Calculated properties

HSE06-D3(BJ)//r2SCAN+rVV10 gives the reaction O-H* + Hf(NMe2)4 → O-Hf(NMe2)3* + HNMe2 (Hf(NMe2)4 = tetrakis(dimethylamido)hafnium) at a full inhibitor layer of aniline (bound by aniline + OH* → C6H6N* + H2O; 4.2 per nm²), less one molecule per cell, on Cu2O(100) with 5.6 bridging OH per nm² (a model of copper's native oxide) (1.43 nm² cell) (remark: not checked against measurements) a transition-state energy (relative to the separated reactants) of 0.64 eV, an activation barrier (from the adsorbed state) of 1.65 eV, a reaction energy (from the separated reactants to the adsorbed products) of 0.16 eV and a reaction energy (from the separated reactants to the separated products) of -0.44 eV. rev-vdW-DF2 on r2SCAN+rVV10 geometries gives the reaction Si-O + H2 → Si-H + H-O of one molecule with one Si-O bond in OSG (SiCOH) with one methyl group per three Si atoms (modeled as Si30C10O55H30) (attack on the Si of an SiO4 unit at one 1.63 Å bond chosen for a low saddle point, leaving O shared by 2 Si with a bridging angle of 126°) (remark: barely checked against measurements; the glass is a bond-switching model; probably about 0.2 eV too low, to judge by coupled cluster on molecules) a transition-state energy (relative to the free gas and the empty glass) of 2.13 eV and an activation barrier (from the molecule's lowest state beside the bond) of 2.25 eV. rev-vdW-DF2//r2SCAN+rVV10 gives the reaction [CHO2]* + HfCl4 → Cl* + [CHO2]HfCl3 at a full inhibitor layer of HCOOH (bound by HCOOH + OH* → CHO2* + H2O; 4.1 per nm²), less one molecule per cell, on a-SiO2 slab with 4.1 surface OH per nm² (1.45 nm² surface unit cell) (remark: not checked against measurements; an unconfirmed saddle; one patch of a glass that a learned potential made; the slab has a lower form) a transition-state energy (relative to the separated reactants) of -0.15 eV and an activation barrier (from the adsorbed state) of 0.74 eV. rev-vdW-DF2//r2SCAN+rVV10 gives the reaction Hf(NEtMe)4 → Hf(NEtMe)3* + NEtMe* (Hf(NEtMe)4 = tetrakis(ethylmethylamido)hafnium) at a full inhibitor layer of acetylacetone (enol) (bound by Hacac → C5H7O2* + ½ H2; 2.7 per nm²) on bare tungsten(110) (1.48 nm² surface unit cell) (remark: not checked against measurements; from a constrained structure, not a true saddle) a transition-state energy (relative to the separated reactants) of 5.64 eV, an activation barrier (from the adsorbed state) of 6.39 eV and a shift of the transition-state energy by the inhibitor (inhibited less uninhibited surface, each at its best site) of 8.35 eV. r2SCAN+rVV10 predicts that the reaction O-[C3H9Si]* + AlMe2(OiPr) → O-AlMe(OiPr)* + [C3H9Si]Me (AlMe2(OiPr) = isopropoxodimethylaluminium) at a full inhibitor layer of (dimethylamino)trimethylsilane (bound by SiMe3(NMe2) + H* → SiC3H9* + C2H7N; 2.7 per nm²), less one molecule per cell, on a-Al2O3 slab with 7.2 surface OH per nm² (1.11 nm² surface unit cell) (remark: not checked against measurements; a higher saddle may lie on the way; one patch of a glass that a learned potential made; the slab has a lower form) has a transition-state energy (relative to the separated reactants) of -0.41 eV and an activation barrier (from the adsorbed state) of 1.99 eV. optB88-vdW//r2SCAN+rVV10 gives the reaction [C2H3O2]* + Ru(tmm)(CO)3 → [C2H3O2]Ru(tmm)(CO)2* + CO (Ru(tmm)(CO)3 = tricarbonyl(trimethylenemethane)ruthenium) at a full inhibitor layer of acetic acid (bound by AcOH + OH* → C2H3O2* + H2O; 3.4 per nm²), less one molecule per cell, on a-WO3 surface (4.1 OH nm⁻²) representing the native oxide of tungsten (1.46 nm² surface unit cell) (remark: not checked against measurements; an unconfirmed saddle; one patch of a glass that a learned potential made) a transition-state energy (relative to the separated reactants) of 1.07 eV and an activation barrier (from the adsorbed state) of 2.02 eV. r2SCAN on r2SCAN+rVV10 geometries predicts that the reaction Si-O + NH3 → Si-NH2 + H-O of one molecule with one Si-O bond in a-Al2SiO5 (lowest obtained in a survey of bonds of the same type) (remark: barely checked against measurements; a learned potential made the glass; probably about 0.2 eV too low, to judge by coupled cluster on molecules; the search is unsure in glasses with a metal; the attacked bond doesn't fully break) has a transition-state energy (relative to the free gas and the empty glass) of 0.81 eV. rev-vdW-DF2//r2SCAN+rVV10 predicts that the reaction [C5H6O2]H* + Ta(NMe2)5 → [C5H6O2]Ta(NMe2)4* + HNMe2 (Ta(NMe2)5 = pentakis(dimethylamido)tantalum) at a full inhibitor layer of acetylacetone (enol) (bound by Hacac → C5H7O2* + ½ H2; 2.5 per nm²) on bare ruthenium(0001) (1.57 nm² surface unit cell) (remark: not checked against measurements; from a constrained structure, not a true saddle) has a transition-state energy (relative to the separated reactants) of 0.09 eV and an activation barrier (from the adsorbed state) of 0.99 eV. ωB97M-V//r2SCAN+rVV10 predicts that the reaction [C5H7O2]* + Ru(EtCp)2 → EtCp* + [C5H7O2]Ru(EtCp) (Ru(EtCp)2 = bis(ethylcyclopentadienyl)ruthenium) at a full inhibitor layer of acetylacetone (enol) (bound by Hacac + NH2* → C5H7O2* + NH3; 3.4 per nm²) on a-Si3N4 with 4.3 NH2/nm² and 4.3 NH/nm² (1.16 nm² surface unit cell) (remark: not checked against measurements; from a constrained structure, not a true saddle; its edge-sharing tetrahedra may be unusually reactive; one patch of a glass that a learned potential made; the slab has a lower form) has a transition-state energy (relative to the separated reactants) of 7.27 eV and an activation barrier (from the adsorbed state) of 8.16 eV. rev-vdW-DF2//r2SCAN+rVV10 predicts that the reaction HfCl4 → HfCl3* + Cl* at a full inhibitor layer of acetylacetone (enol) (bound by Hacac → C5H7O2* + H*; 2.6 per nm²) on clean C54-TiSi2(001) (1.57 nm² surface unit cell) (remark: not checked against measurements; an unconfirmed saddle; other bonds change too; the inhibitors move aside, over an unknown barrier; the slab has a lower form) has a transition-state energy (relative to the separated reactants) of 0.56 eV, an activation barrier (from the adsorbed state) of 0.92 eV and a shift of the transition-state energy by the inhibitor (inhibited less uninhibited surface, each at its best site) of 3.78 eV. r2SCAN on r2SCAN+rVV10 geometries predicts that the reaction P-O + NH3 → P-NH2 + H-O of one molecule with one P-O bond in PSG with a 1:8 P:Si atomic ratio (modeled as Si32P4O74) (P–O scission at a site chosen as representative, 1.55 Å bond, target P bound to 4 O, leaving-group O shared by 1 P and 1 Si with a bridging angle of 147°) (remark: barely checked against measurements; the glass is a bond-switching model; probably about 0.2 eV too low, to judge by coupled cluster on molecules) has a transition-state energy (relative to the free gas and the empty glass) of 1.80 eV and an activation barrier (from the molecule's lowest state beside the bond) of 1.93 eV. rev-vdW-DF2//r2SCAN+rVV10 predicts that the reaction HfCl4 → HfCl3* + Cl* at a full inhibitor layer of acetylacetone (enol) (bound by Hacac → C5H7O2* + ½ H2; 2.7 per nm²) on bare cobalt(0001) (1.47 nm² surface unit cell) (remark: not checked against measurements; from a constrained structure, not a true saddle; the inhibitors move aside, over an unknown barrier; the top may be a constrained point on the way into the layer) has a transition-state energy (relative to the separated reactants) of -0.30 eV, an activation barrier (from the adsorbed state) of 0.03 eV and a shift of the transition-state energy by the inhibitor (inhibited less uninhibited surface, each at its best site) of 1.44 eV. rev-vdW-DF2//r2SCAN+rVV10 gives the reaction Ti(NMe2)4 → Ti(NMe2)3* + NMe2* (Ti(NMe2)4 = tetrakis(dimethylamido)titanium) on a-HfO2 slab with 6.7 surface OH per nm² (1.19 nm² surface unit cell) (remark: r2SCAN+rVV10 missed its lab check on barriers; a lower path may exist; one patch of a glass that a learned potential made) a transition-state energy (relative to the separated reactants) of -0.23 eV. rev-vdW-DF2//r2SCAN+rVV10 predicts that the reaction C2H4(g) → C2H4* (addition to dangling bonds; one C atom bonds to each site) at two neighbouring top atoms (bare C and bare C) on otherwise H-covered 4H-SiC(000-1) (0.98 nm² cell) (remark: r2SCAN+rVV10 missed its lab check on barriers; a spin crossing wasn't calculated; its electronic state is in doubt) has a transition-state energy (relative to the separated reactants) of -0.32 eV and a reverse barrier of 3.41 eV. r2SCAN+rVV10 predicts that the reaction Si-H + H2 → Si-H + H2 of one molecule with one Si-H bond in hydrogenated amorphous silicon carbide (a-SiC:H, 42 at.% H, Si40C44H60 cell) (one 1.48 Å bond taken as typical, bond lengths at the attacked Si: 1.48 Å to H and 1.85, 1.87, 1.89 Å to C, outgoing H attached to 1 Si) (remark: barely checked against measurements; the glass is a bond-switching model; other bonds change too; probably about 0.2 eV too low, to judge by coupled cluster on molecules) has a transition-state energy (relative to the free gas and the empty glass) of 2.70 eV and an activation barrier (from the molecule's lowest state beside the bond) of 2.80 eV. rev-vdW-DF2//r2SCAN+rVV10 predicts that the reaction [C2H5O]* + Ru(tmm)(CO)3 → [C2H5O]Ru(tmm)(CO)2* + CO (Ru(tmm)(CO)3 = tricarbonyl(trimethylenemethane)ruthenium) at a full inhibitor layer of ethanol (bound by EtOH → C2H5O* + ½ H2; 4.2 per nm²), less one molecule per cell, on bare platinum(111) (1.67 nm² surface unit cell) (remark: not checked against measurements) has a transition-state energy (relative to the separated reactants) of 1.24 eV, an activation barrier (from the adsorbed state) of 1.80 eV, a reaction energy (from the separated reactants to the adsorbed products) of 0.84 eV and a reaction energy (from the separated reactants to the separated products) of 0.99 eV.